With rev-vdW-DF2//r²SCAN+rVV10, we obtain for MeSH adsorbed on bare Si(100), with buckled dimers (p(2×2)) (coverage 0.85 per nm², reacted: split into CH3S (on Si) and H (on Si), 1 S-H bond opened) (remark: the same calculation in r2SCAN+rVV10 missed its lab check; other products may be lower) a reactive adsorption energy from the gas (negative if exothermic) of -2.54 eV. With ωB97M-V//r²SCAN+rVV10, we obtain for tBuCOOH adsorbed on α-cristobalite SiO2(101) with 2.4 OSiMe3 and 2.4 OH per nm² (coverage 0.61 per nm², reacted: C6H13O2 (with CH3 from the surface, on Si)) (remark: not checked against measurements; one of several forms of this termination; other products may be lower) a reactive adsorption energy from the gas (negative if exothermic) of -1.47 eV. With HSE06-D3//r²SCAN+rVV10, we obtain for Sn(NMe2)4 adsorbed on hydroxylated monoclinic HfO2(-111), with 2.3 terminal OH and 2.3 bridging OH per nm² (coverage 0.76 per nm², reacted: SnC8H25N4 (with H from the surface, on Hf and O)) (remark: not checked against measurements; other products may be lower) a reactive adsorption energy from the gas (negative if exothermic) of -2.74 eV. With rev-vdW-DF2//r²SCAN+rVV10, we obtain for HCl/GaN(10-10)-(OH,H) with one OH on every top Ga and one H on every top N (coverage 1.01 per nm², reacted: split into Cl (unbound) and H (on O), 1 Cl-H bond opened) (remark: not checked against measurements) a reactive adsorption energy from the gas (negative if exothermic) of -0.85 eV. With rev-vdW-DF2, we obtain for H2O2 adsorbed on the clean Rh(111) surface (coverage 1.01 per nm², reacted: split into O (on Rh) and OH2 (on Rh), 1 O-O and 1 O-H bonds opened and 1 O-H bond formed) (remark: the same calculation in r2SCAN+rVV10 missed its lab check; other products may be lower) a reactive adsorption energy from the gas (negative if exothermic) of -3.64 eV. With r²SCAN+rVV10, we obtain for HCl adsorbate on a clean amorphous Al2O3 substrate (coverage 0.90 per nm², reacted: split into Cl (on Al) and H (on O), 1 Cl-H bond opened) (remark: not checked against measurements; one small patch, and a learned potential made the glass; other products may be lower) a reactive adsorption energy from the gas (negative if exothermic) of -2.39 eV. Calculations on HBr on the bare (110) surface of rutile TiO2 (coverage 0.87 per nm², reacted: split into Br (on Ti) and H (on O), 1 Br-H bond opened) with r²SCAN+rVV10 (remark: not checked against measurements; depends on the slab's thickness) yield a reactive adsorption energy from the gas (negative if exothermic) of -1.60 eV. Calculations on SiMe3Cl adsorbed on fluorinated wurtzite ZnO(10-10), with 11.9 F per nm² (coverage 0.75 per nm², reacted: split into SiC3H9 (on F) and Cl (on Zn), 1 Si-Cl bond opened) with HSE06-D3//r²SCAN+rVV10 (remark: not checked against measurements; the surface is metastable, as it has a lower form; other products may be lower) yield a reactive adsorption energy from the gas (negative if exothermic) of -1.49 eV. With rev-vdW-DF2, we obtain for H2O2 adsorbed on the clean W(110) surface (coverage 0.88 per nm², reacted: split into 2 × OH (on W), 1 O-O bond opened) (remark: the same calculation in r2SCAN+rVV10 missed its lab check; other products may be lower) a reactive adsorption energy from the gas (negative if exothermic) of -6.04 eV. With vdW-DF2, we obtain for GeH4 adsorbed on bare Mo(110) (coverage 0.89 per nm², reacted: split into GeH (on Mo) and 3 × H (on Mo), 3 Ge-H bonds opened) (remark: the same calculation in r2SCAN+rVV10 missed its lab check) a reactive adsorption energy from the gas (negative if exothermic) of -3.09 eV. Calculations on the SF6 + bare TiN(111) (Ti-terminated) system (coverage 1.08 per nm², reacted: split into SF (on Ti) and 5 × F (on Ti), 5 S-F bonds opened) with rev-vdW-DF2 (remark: the same calculation in r2SCAN+rVV10 missed its lab check; other products may be lower) yield a reactive adsorption energy from the gas (negative if exothermic) of -19.84 eV. With HSE06-D3//r²SCAN+rVV10, we obtain for ZrCl4 on hydroxylated bixbyite Y2O3(111) with 3.1 bridging OH per nm² (coverage 0.52 per nm², reacted: split into ZrCl3 (on O and Y) and Cl (on Y), 1 Zr-Cl bond opened) (remark: not checked against measurements; other products may be lower) a reactive adsorption energy from the gas (negative if exothermic) of -5.72 eV. With HSE06-D3//r²SCAN+rVV10, we obtain for hexafluoroacetylacetone (enol) adsorbed on bare β-Ga2O3(010) (coverage 0.73 per nm², reacted: split into C5HO2F6 (on Ga and O) and H (on O), 1 O-H bond opened) (remark: not checked against measurements; the surface is metastable, as it has a lower form; other products may be lower) a reactive adsorption energy from the gas (negative if exothermic) of -3.16 eV.